Q: What does r2SCAN + Boltzmann transport with a constant mean free path give for Y3SnC (Pm-3m) (r2SCAN structure) (remark: this method missed its lab check)?
A: The normal Hall coefficient at 295 K (low field, negative for n-type conduction) is -6.89 ×10⁻¹⁰ m³/C.

Task: estimate the PBEsol + Boltzmann transport with a constant mean free path result for Rb₃Cu₈Se₆ (No. 12) (r2SCAN-relaxed structure, b < c < a) (remark: the same calculation in r2SCAN missed its lab check; so anisotropic that a polycrystal's value can lie far from the mean).
Answer: directionally averaged low-field Hall coefficient R_0 at T = 295 K 8.08 ×10⁻¹⁰ m³/C

Task: estimate the r2SCAN+SOC + Boltzmann transport with a constant relaxation time result for Hf2Ga (I4/mcm) (r2SCAN structure) (remark: the same calculation in r2SCAN missed its lab check on Hall coefficients for a constant mean free path).
Answer: ordinary low-field Hall coefficient R_H for B ∥ a at 295 K (negative for electrons) 1.19 ×10⁻¹⁰ m³/C, ordinary weak-field Hall coefficient at 295 K with the field along the c axis (negative for electron-like carriers) 5.99 ×10⁻¹⁰ m³/C and directionally averaged low-field Hall coefficient R_0 at T = 295 K 2.79 ×10⁻¹⁰ m³/C

Task: estimate the LAK + Boltzmann transport with a constant mean free path result for spinel CuRh₂S₄ (No. 227) (structure optimized with r2SCAN) (remark: the same calculation in r2SCAN missed its lab check; the mean Hall coefficient's sign depends on the scattering that is assumed).
Answer: normal Hall coefficient at 295 K (low field, negative for n-type conduction) -0.190 ×10⁻¹⁰ m³/C

Q: What does HSE06 + Boltzmann transport with a constant relaxation time give for BaCu (P63/mmc) (r2SCAN structure) (remark: the same calculation in r2SCAN missed its lab check on Hall coefficients for a constant mean free path; without dispersion, so weakly bound layers or chains may lie too far apart; a component's sign depends on the scattering that is assumed)?
A: The ordinary low-field Hall coefficient R_H for B ∥ a at 295 K (negative for electrons) is -1.32 ×10⁻¹⁰ m³/C, the ordinary weak-field Hall coefficient at 295 K with the field along the c axis (negative for electron-like carriers) is -1.68 ×10⁻¹⁰ m³/C and the directionally averaged low-field Hall coefficient R_0 at T = 295 K is -1.44 ×10⁻¹⁰ m³/C.

Q: What does r2SCAN + Boltzmann transport with a constant mean free path give for LaIrGe (I41md) (r2SCAN structure) (remark: this method missed its lab check; the bands' parts of the mean Hall coefficient nearly cancel, so unequal scattering could change even its sign)?
A: The ordinary low-field Hall coefficient R_H for B ∥ a at 295 K (negative for electrons) is 4.24 ×10⁻¹⁰ m³/C, the ordinary weak-field Hall coefficient at 295 K with the field along the c axis (negative for electron-like carriers) is -2.57 ×10⁻¹⁰ m³/C and the directionally averaged low-field Hall coefficient R_0 at T = 295 K is 1.97 ×10⁻¹⁰ m³/C.

Q: What does HSE06 + Boltzmann transport with a constant relaxation time give for ZrIr₃B₄ (No. 176) (structure optimized with r2SCAN) (remark: the same calculation in r2SCAN missed its lab check on Hall coefficients for a constant mean free path; so anisotropic that a polycrystal's value can lie far from the mean)?
A: The ordinary low-field Hall coefficient R_H for B ∥ a at 295 K (negative for electrons) is -3.33 ×10⁻¹⁰ m³/C, the ordinary weak-field Hall coefficient at 295 K with the field along the c axis (negative for electron-like carriers) is 5.84 ×10⁻¹⁰ m³/C and the directionally averaged low-field Hall coefficient R_0 at T = 295 K is -0.275 ×10⁻¹⁰ m³/C.

Task: estimate the LAK + Boltzmann transport with a constant mean free path result for CaAuBi (No. 186) (structure optimized with r2SCAN) (remark: the same calculation in r2SCAN missed its lab check; without dispersion, so weakly bound layers or chains may lie too far apart; its Fermi surface is small, so slight doping could change this greatly; the mean Hall coefficient's sign depends on the scattering that is assumed; so anisotropic that a polycrystal's value can lie far from the mean).
Answer: ordinary low-field Hall coefficient R_H for B ∥ a at 295 K (negative for electrons) 57.6 ×10⁻¹⁰ m³/C, ordinary weak-field Hall coefficient at 295 K with the field along the c axis (negative for electron-like carriers) -75.4 ×10⁻¹⁰ m³/C and directionally averaged low-field Hall coefficient R_0 at T = 295 K 13.3 ×10⁻¹⁰ m³/C